Simulation summary

1. otherwise Cl-terminated Si(001)-(2×1), reaction SbH3(g) → SbH2* + H* (dissociative adsorption) at the two atoms of one dimer (bare Si and bare Si), 2.36 nm² supercell: r2SCAN+rVV10 (remark: this method missed its lab check on barriers) reaction barrier with respect to the adsorbed initial state 0.44 eV, energy of the activated complex with the isolated reactants taken as zero -0.69 eV, reverse activation barrier E_a,r 2.15 eV
2. Cu(C2H2N3)(H2O)5⁺ (aq), octahedral, doublet, ligand bound by 1 ring N; ligand, in any protonation state: 1,2,4-triazole: ωB97M-V/SMD//B3LYP-D4 with no outer waters Cu–ligand Wiberg bond order (ring N donor) 0.31, lowest Cu–H2O bond order (Wiberg) 0.07, highest WBI among the Cu–H2O bonds 0.17
3. dissociation of adsorbed SiF3I into adsorbed SiF2I and F on the Co/Si-terminated CoSi(100) surface: rev-vdW-DF2 (remark: this method missed its lab check; the path may rise further; only an estimate, as no saddle converged) activation energy from the adsorbed reactant 0.71 eV, E_a,app (from the gas-phase reactant) -0.03 eV
4. clean m-HfO2(-111), F atom (in F3Si; bonded to Si; one of 2 alike) of reacted SiF4 (split into F3Si (on Hf and O) and F (on Hf)), adsorbate coverage of 0.76 per nm²: r2SCAN ΔSCF on r2SCAN+rVV10 geometries (remark: not checked against measurements; other products may be lower) F 1s CLS vs. Si-bonded F in gas-phase SiF4 -1.84 eV, F 1s XPS shift due to initial-state effects, relative to Si-bound F in SiF4 vapor -0.51 eV, screening contribution to the F 1s binding energy shift with respect to F bound to Si in gaseous SiF4 -1.33 eV
5. (2×2) phase of fcc-site O on Ir(111) at 1/4 ML coverage, I atom (bonded to Si, and to Ir of the surface) of intact adsorbed SiH2I2, adsorbate coverage of 0.98 per nm²: r2SCAN on r2SCAN+rVV10 geometries (remark: at best metastable, as a reacted form is lower) Bader charge on I in the ground state -0.13 e, q_Bader(I) with the core hole (hole charge included) 0.14 e, Bader electrons gained by the adsorbate upon core-hole creation (overestimates the charge transfer) 0.71
6. non-crystalline SiO2 with 4.1 surface OH groups per square nanometer, reaction [C6H4N3]* + Mo(CO)6 → [C6H4N3]Mo(CO)5* + CO at a full inhibitor layer of benzotriazole (bound by benzotriazole + OH* → C6H4N3* + H2O; 2.1 per nm²), 1.45 nm² supercell: optB88-vdW//r2SCAN+rVV10 (remark: not checked against measurements; an unconfirmed saddle; one patch of a glass that a learned potential made; the slab has a lower form) transition-state level, with the zero of energy at the separated reactants 0.63 eV, reaction barrier from the adsorbed state 1.56 eV
7. amorphous InGaZnO4, O atom (bonded to 2 In, 1 Ga and 1 Zn; 3.93 Å from the defect) at an O vacancy (charge +2; the missing O was bonded to 2 In and 1 Zn; nearest metals In at 2.0 Å, In at 2.1 Å, Zn at 2.8 Å, Zn at 3.5 Å and Ga at 3.6 Å): r2SCAN (remark: not checked against measurements; a learned potential made the glass; includes a lasting rearrangement of the glass; without the cell's charged background, about 0.2 eV higher per unit of positive charge; with the core hole its sign may differ) initial-state O 1s core-level shift (CLS) from the mean O binding energy in the defect-free film -0.56 eV, change in the atom's initial-state O 1s binding energy on introducing the defect -0.20 eV
8. (411) twin boundary in rutile SnO2: r2SCAN (remark: a lower structure may exist) shortest distance between two oxygen atoms 2.47 Å, shortest O–Sn separation 1.94 Å, shortest distance between two tin atoms 3.01 Å
9. Ir3Ta in Pm-3m, superlattice extrinsic stacking fault on (111), with a shift of 1/3[-1-12] on each of two neighbouring planes: PBEsol on r2SCAN geometries (remark: the same calculation in r2SCAN missed its lab check) fault energy per unit area 47.4 mJ/m²
10. reaction MoO(Cp)* → MoO* + (Cp)* on Mo(321): harmonic transition-state theory on r2SCAN+rVV10//rev-vdW-DF2 (remark: the same calculation in rev-vdW-DF2 missed its lab check on barriers) log10 of the rate constant of the forward reaction in s⁻¹ at 200 °C 8.2, log10 of the rate constant of the forward reaction in s⁻¹ at 300 °C 9.0, log10 of the rate constant of the forward reaction in s⁻¹ at 400 °C 9.6, common logarithm of the rate constant of the back reaction in s⁻¹ per site, at 300 °C and unit coverages 5.7
11. breaking of the Si-O bond in a cluster model of SiO2, Si(OH)F2-OSi(OH)3, on reaction with OH⁻ in the aqueous phase, extra explicit waters: 3, etchant: 1 M, mechanism: associative: ωB97M-V/SMD//B3LYP-D4 (remark: this method missed its lab check) effective activation Gibbs energy at 25 °C (maximum rise above the lowest preceding minimum, reactants included) 59.9 kJ mol⁻¹, common logarithm of the transition-state theory (TST) rate per bond per second in 1 molar etchant at 25 °C 2.3
12. iridium monosilicide in Pnma, slip along [010] on the (101) plane, interplanar spacing at the slip plane 1.69 Å, lattice parameters b < a < c: r2SCAN (remark: not checked against measurements) unstable SFE with out-of-plane relaxation only 1486 mJ/m², position of the unstable stacking fault as a fraction of the slip vector (normal relaxation only) 0.5, maximum restoring stress, relaxation along the plane normal only 15.05 GPa
13. H + SiH3N(CH3)2 → H2 + SiH2N(CH3)2 (abstraction, gas phase): PW6B95-D3(BJ)//ωB97X-D3(BJ) reaction enthalpy ΔH_r (298 K) -66.8 kJ mol⁻¹
14. surface reaction CH3N(CH3)CH2CHN(CH3)CH3* → CH3N(CH3)CHCHN(CH3)CH3* + H* on the Ni-terminated δ-Ni2Si(100) surface (axes b < a < c): optB88-vdW//rev-vdW-DF2 (remark: the same calculation in rev-vdW-DF2 missed its lab check) activation energy from the adsorbed reactant 1.00 eV
15. amorphous In-Ga oxide (In:Ga = 1:5), In atom (neighbours O at 2.07, 2.08, 2.13, 2.15 and 2.15 Å; nearest metal Ga at 2.93 Å; 3.0 Å from the defect) at an O vacancy (charge +2; the missing O was bonded to 2 In and 2 Ga; nearest metals Ga at 2.0 Å, In at 2.4 Å, In at 3.0 Å, Ga at 3.1 Å and In at 3.3 Å): r2SCAN (remark: such values missed their lab check, which had only other elements; a learned potential made the glass; includes a lasting rearrangement of the glass) indium-115 quadrupolar coupling C_Q 372 MHz, quadrupolar asymmetry parameter η_Q 0.18
16. the transition state of the gas-phase ligand exchange RhF6 + AlCl3 → RhClF5 + AlCl2F, quartet path, step 2 of 2: ωB97X-D3(BJ) interatomic distance R(Rh-F) for the bond cleaved during the reaction 2.29 Å, Mayer bond order of the reaction's scissile Rh–F bond 0.28, interatomic distance R(Al-Cl) for the bond cleaved during the reaction 3.44 Å, Mayer bond order of the reaction's scissile Al–Cl bond 0.02, Rh–Cl separation for the bond created by the reaction 2.99 Å, Mayer bond order (MBO) of the Rh–Cl bond created during the reaction 0.37
17. TaN in P-6m2: RPBE on rescaled r2SCAN geometries E_form -0.9 eV per atom; vs experimental value: TaN (hexagonal): formation enthalpy = -251 kJ/mol (298 K)
18. rutile germanium oxide in P42/mnm, Ge-site vacancy, charge -2, spin 1, about Ci symmetry, nucleus: Ge with 6 O at 1.74 to 1.96 Å, 1.9 Å from the atom with the most spin, mean of 2 alike: DD-PBE0 on HSE06 geometries (remark: the isotropic part lacks core polarization) isotropic hyperfine coupling A_iso of the ⁷³Ge nucleus 5.41 MHz, uniaxial part (A∥ − A_iso)/2 of the Ge-73 hyperfine tensor 0.14 MHz
19. the gas-phase reaction AsH2(NHMe) → AsH2 + NHMe: CCSD(T)//PBE0-D3(BJ) (remark: not checked against measurements) bond dissociation enthalpy at 298 K 247.9 kJ mol⁻¹
20. an adlayer of NH3 on N/Ti-terminated TiN(100), 1.07 nm² cell: rev-vdW-DF2 (remark: not checked against measurements) average adsorption energy per adsorbate at a coverage of 0.9 nm⁻² (negative if bound) -0.86 eV, average adsorption energy per adsorbate at a coverage of 3.7 nm⁻² (negative if bound) -0.80 eV, average adsorption energy per adsorbate at a coverage of 5.6 nm⁻² (negative if bound) -0.77 eV, average adsorption energy per adsorbate at a coverage of 7.5 nm⁻² (negative if bound) -0.68 eV, average adsorption energy per adsorbate at a coverage of 11.2 nm⁻² (negative if bound) -0.48 eV
21. Σ3 (22-1)/(001)[1-10] asymmetric tilt grain boundary in rock-salt TaC: PBEsol+SOC + Landauer transport (remark: the same calculation in r2SCAN missed its lab check on pure metals' clean boundaries) RA product 1.86 fΩ m², ⟨R⟩ for electrons impinging from the (22-1) grain 68.5 %, ⟨R⟩ for electrons impinging from the (001) grain 62.5 %, G/A (Landauer) 0.3515 ×10¹⁵ S/m²
22. hydrolysis of the Si–H bond of the silicon cluster model Si(SiH3)2F-H in water, model with 3 extra explicit waters, reacting associatively in pure water: DLPNO-CCSD(T)/CBS//B3LYP-D4 plus ωB97M-V/SMD solvation (remark: this method missed its lab check; the change with temperature is unreliable) log10 of the per-bond transition state theory rate in s⁻¹ at 80 °C in pure H2O -1.6, log10 of the per-bond transition state theory rate in s⁻¹ at 160 °C in pure H2O -0.4
23. second transition state in the aqueous cleavage of the Ge-O bond of Ge(OH)3-OH by HF with H3O⁺, 3 further explicit waters, etchant at 1 mol/L, its parts already together, associative path; at this point: H transfer: B3LYP-D4/C-PCM Ge(central)–O(leaving) bond length 1.826 Å, modulus of the imaginary frequency ω_i 519 cm-1
24. amorphous Ga-Zn oxide (Ga:Zn = 5:1), Ga atom (neighbours O at 1.83, 1.83, 1.89 and 1.92 Å; nearest metal Zn at 2.85 Å; 4.58 Å from the defect) at an O vacancy holding one H (charge 0; as H on metal; the missing O was bonded to 3 Ga; nearest metals Ga at 1.3 Å, Ga at 1.7 Å, Ga at 2.8 Å, Ga at 3.3 Å and Ga at 3.5 Å): r2SCAN (remark: a learned potential made the glass; this form is never the stable one in HSE06) s contribution to the local spin moment in the PAW sphere 0.004 electrons, atomic p spin population (PAW sphere) 0.005 electrons, d spin density integrated over the atom's PAW sphere 0.001 electrons